When Si in Fd-3m (fully relaxed (111)[-1-12] shear deformation) is calculated with r²SCAN (remark: past the first instability in r2SCAN), the strain normal to the shear plane at 24.5% shear strain is 1.3 %, the strain normal to the shear plane at 26.2% shear strain is 1.3 % and the strain normal to the shear plane at 28% shear strain is 1.1 %.